DFT results

## m-HfO2, nitrogen-for-oxygen substitution complexed with a zirconium-for-hafnium substitution, charge +2, spin 1/2, on the O site with 3 Hf at a mean 2.08 Å, about C1 symmetry, nucleus: O with 3 Hf at 2.05 to 2.11 Å, 2.69 Å from the atom with the most spin
HSE06 results
¹⁷O isotropic hyperfine coupling constant: -9.07 MHz
anisotropic ¹⁷O hyperfine coupling constant b (A∥ = a + 2b): -4.95 MHz
eQV_zz/h at the ¹⁷O nucleus: -0.94 MHz
EFG asymmetry (Vxx − Vyy)/Vzz: 0.40
atomic spin population (Voronoi partitioning): 0.028 electrons
Ns↑ − Ns↓ in the atom's PAW sphere: 0.001 electrons